NaAlS₂ in R3̄m was studied in r2SCAN, where its E_form equals -1.4 eV per atom.